Calculated properties

| Formula | Space group | Theory | Remark | Calculated density [g/cc] | measured |
|---|---|---|---|---|---|
| HoNa3Si2O7 | P6_3/m | DFT (r2SCAN) | - | 3.83 | - |
| Cs<sub>2</sub>K<sub>3</sub>CuAs<sub>2</sub> | P6<sub>3</sub>/mmc, No. 194 | r2SCAN+rVV10 | elastically unstable | 3.44 | - |
| Sr<sub>2</sub>Ca<sub>6</sub>La | P-6m2, No. 187 | DFT (r2SCAN) | - | 2.24 | - |
| SrLa | P4/nmm, No. 129 | DFT (r2SCAN) | - | 4.02 | - |
| Ag<sub>2</sub>HPO<sub>4</sub> | P3<sub>1</sub>12, No. 151 | DFT (r2SCAN) | - | 5.21 | - |
| Ag<sub>5</sub>BiSe<sub>4</sub> | C2/m, No. 12 | DFT (r2SCAN) | elastically unstable | 7.68 | - |
| Sr5Ca2Zn | Pbam | DFT (r2SCAN) | - | 2.61 | - |
| LaPt<sub>2</sub>SbAs | P4/nmm, No. 129 | DFT (r2SCAN) | - | 11.3 | - |
| C15H10CdO6 | P2/c | r2SCAN+rVV10 | - | 2.16 | - |
| Ga<sub>2</sub>GeS<sub>4</sub> | Cccm, No. 66 | DFT (r2SCAN) | - | 3.83 | - |
| BiGe<sub>5</sub>Te<sub>4</sub> | I4/mmm, No. 139 | r2SCAN+rVV10 | - | 6.90 | - |
| Ba<sub>4</sub>Cu<sub>3</sub>In | Pmm2, No. 25 | DFT (r2SCAN) | - | 5.17 | - |
| SrBiBS<sub>4</sub> | C2/m, No. 12 | r2SCAN+rVV10 | - | 4.49 | - |
| Ni<sub>2</sub>CoGe | I4/mmm, No. 139 | DFT (r2SCAN) | - | 9.20 | - |
| AgMgGe<sub>2</sub>O<sub>6</sub> | C2/c, No. 15 | DFT (r2SCAN) | elastically unstable | 5.15 | - |
| La<sub>2</sub>MgIr<sub>3</sub>Ga<sub>4</sub> | P-4m2, No. 115 | DFT (r2SCAN) | elastically unstable | 9.82 | - |
| Ba<sub>2</sub>MnNbS<sub>6</sub> | R-3m, No. 166 | DFT (r2SCAN) | - | 4.41 | - |
| C<sub>3</sub>H<sub>7</sub>CdCl<sub>2</sub>NO<sub>2</sub> | Pna2<sub>1</sub>, No. 33 | r2SCAN+rVV10 | - | 2.67 | - |
| Sr<sub>2</sub>Au<sub>4</sub>Sn<sub>3</sub>Sb | P-4m2, No. 115 | DFT (r2SCAN) | - | 9.40 | - |
| Ba<sub>2</sub>PdIn<sub>7</sub> | P-4m2, No. 115 | DFT (r2SCAN) | - | 6.85 | - |
| C<sub>4</sub>H<sub>12</sub>AlLi | P2<sub>1</sub>/c, No. 14 | r2SCAN+rVV10 | - | 0.96 | - |
| LaVOTe2 | C2/m | DFT (r2SCAN) | - | 6.64 | - |
| PbMo<sub>6</sub>S<sub>8</sub> | R-3, No. 148 | DFT (r2SCAN) | - | 5.99 | density = 6.18 g/cm³ (Chevrel) |
| Ni(N<sub>2</sub>H<sub>5</sub>)<sub>2</sub>(SO<sub>4</sub>)<sub>2</sub> | P-1, No. 2 | r2SCAN+U+rVV10 | - | 2.54 | - |